First-principles data

Si dangling bond (Si_3≡Si•) with added F near the HfSiO4/Si(001) interface, distance from interface 1 0.7 Å, within Si, upper (001) face adjoining HfSiO4; HSE06 (remark: one site in one model; the site was built around H, so may be tight; a lower structure may be missing; not checked against measurements); binding energy referenced to interstitial fluorine 8.0 Å inside the silicon (positive when bound, Fermi level at the silicon valence band edge): 2.19 eV; binding energy relative to interstitial F at a depth of 8.0 Å in the Si (positive if bound) with the Fermi level at Si midgap: 2.87 eV; fluorine binding energy relative to its interstitial position 8.0 Å into the silicon (Fermi energy at the conduction-band minimum of Si, positive if favourable): 2.65 eV